Computed values

Li3NpSn2Se6 in No. 12; r²SCAN; largest sphere-integrated spin magnetic moment 3.09 Bohr magnetons
CoCuZnGa in No. 99; r²SCAN; largest sphere-integrated spin magnetic moment 1.14 Bohr magnetons
Li2Ni3RhO8 in No. 12; r2SCAN+U; largest sphere-integrated spin magnetic moment 1.54 Bohr magnetons
MnRhTaO6 in No. 102; r2SCAN+U; largest sphere-integrated spin magnetic moment 2.63 Bohr magnetons; energy difference E_non-AM − EAM between the most stable non-altermagnetic and altermagnetic orders -6.7 meV per magnetic atom
VCr2C2 in Cmcm; r²SCAN; largest sphere-integrated spin magnetic moment 1.83 Bohr magnetons; energy difference E_non-AM − EAM between the most stable non-altermagnetic and altermagnetic orders -140 meV per magnetic atom
ZnFeF5·2H2O in Imma; r2SCAN+U; largest sphere-integrated spin magnetic moment 4.09 Bohr magnetons; average spin splitting in the highest 1 eV of occupied states 0.037 eV; average spin splitting within 1 eV above the conduction band minimum 0.003 eV; energy difference E_non-AM − EAM between the most stable non-altermagnetic and altermagnetic orders 0.6 meV per magnetic atom [observed: ZnFeF5(H2O)2 (phase not stated): ordered moment = 3.78 μB (for Fe, 1.5 K, Fe3+, neutron powder diffraction)]
UCl4F in No. 87; r2SCAN+rVV10; largest sphere-integrated spin magnetic moment 1.00 Bohr magnetons
Sc12MgCo5 in No. 71; r²SCAN; largest sphere-integrated spin magnetic moment 1.33 Bohr magnetons
BiCuIrO5 in P-1; r2SCAN+U; largest sphere-integrated spin magnetic moment 0.63 Bohr magnetons; energy difference E_non-AM − EAM between the most stable non-altermagnetic and altermagnetic orders -12 meV per magnetic atom
HfFe4B4 in No. 137; r²SCAN; largest sphere-integrated spin magnetic moment 0.83 Bohr magnetons; average spin splitting in the highest 1 eV of occupied states 0.034 eV; average spin splitting within 1 eV above the conduction band minimum 0.061 eV; maximal spin polarization P of the charge current 14 %; energy difference E_non-AM − EAM between the most stable non-altermagnetic and altermagnetic orders 0.0 meV per magnetic atom
SrVTeO6 in No. 163; r²SCAN; largest sphere-integrated spin magnetic moment 0.77 Bohr magnetons
Cs2Gd6N2Te7 in No. 12; r2SCAN+rVV10; largest sphere-integrated spin magnetic moment 6.91 Bohr magnetons
MgAu(SeO3)2 in No. 12; r²SCAN; largest sphere-integrated spin magnetic moment 0.45 Bohr magnetons
MnFe3P4 in No. 6; r²SCAN; largest sphere-integrated spin magnetic moment 1.99 Bohr magnetons
Mn2Ge in No. 194; r²SCAN; largest sphere-integrated spin magnetic moment 3.69 Bohr magnetons; energy difference E_non-AM − EAM between the most stable non-altermagnetic and altermagnetic orders -183 meV per magnetic atom
CsFe(CO3)2 in No. 148; r2SCAN+U; largest sphere-integrated spin magnetic moment 4.06 Bohr magnetons
Cr4GaC2S in No. 187; r²SCAN; largest sphere-integrated spin magnetic moment 2.14 Bohr magnetons; energy difference E_non-AM − EAM between the most stable non-altermagnetic and altermagnetic orders -26 meV per magnetic atom
Eu4BiI5 in C2/m; r2SCAN+rVV10; largest sphere-integrated spin magnetic moment 6.94 Bohr magnetons
MgCo4P2 in No. 136; r²SCAN; largest sphere-integrated spin magnetic moment 0.80 Bohr magnetons; average spin splitting in the highest 1 eV of occupied states 0.018 eV; average spin splitting within 1 eV above the conduction band minimum 0.033 eV; maximal spin polarization P of the charge current 0.0 %; energy difference E_non-AM − EAM between the most stable non-altermagnetic and altermagnetic orders 7.4 meV per magnetic atom
Cr3CoIr4 in No. 139; r²SCAN; largest sphere-integrated spin magnetic moment 2.63 Bohr magnetons
MgMnB4 in No. 65; r²SCAN; largest sphere-integrated spin magnetic moment 1.71 Bohr magnetons
Mo4Cr2Ge3C3 in No. 15; r²SCAN; largest sphere-integrated spin magnetic moment 1.99 Bohr magnetons; energy difference E_non-AM − EAM between the most stable non-altermagnetic and altermagnetic orders -112 meV per magnetic atom
AgVO(AsO4) in No. 15; r2SCAN+U; largest sphere-integrated spin magnetic moment 0.84 Bohr magnetons; energy difference E_non-AM − EAM between the most stable non-altermagnetic and altermagnetic orders -9.0 meV per magnetic atom
Tl3Sc2PuTe6 in No. 12; r2SCAN+rVV10; largest sphere-integrated spin magnetic moment 4.98 Bohr magnetons
Ni2CoPdTe6 in No. 146; r²SCAN; largest sphere-integrated spin magnetic moment 0.68 Bohr magnetons
Ti2CoNiRh2Al2 in No. 115; r²SCAN; largest sphere-integrated spin magnetic moment 1.44 Bohr magnetons
Ca3Mo2O7 in No. 36; r2SCAN+U; largest sphere-integrated spin magnetic moment 1.03 Bohr magnetons; average spin splitting in the highest 1 eV of occupied states 0.011 eV; average spin splitting within 1 eV above the conduction band minimum 0.014 eV; energy difference E_non-AM − EAM between the most stable non-altermagnetic and altermagnetic orders 0.0 meV per magnetic atom
KBaRhO3 in No. 12; r²SCAN; largest sphere-integrated spin magnetic moment 0.98 Bohr magnetons
LaCo2Ga2 in No. 129; r²SCAN; largest sphere-integrated spin magnetic moment 1.56 Bohr magnetons
ZnMnCl4 in P2/m; r2SCAN+U+rVV10; largest sphere-integrated spin magnetic moment 4.48 Bohr magnetons
FeCoAlSi in No. 216; r²SCAN; largest sphere-integrated spin magnetic moment 0.64 Bohr magnetons
CrRhIr2 in No. 40; r²SCAN; largest sphere-integrated spin magnetic moment 2.22 Bohr magnetons; energy difference E_non-AM − EAM between the most stable non-altermagnetic and altermagnetic orders -26 meV per magnetic atom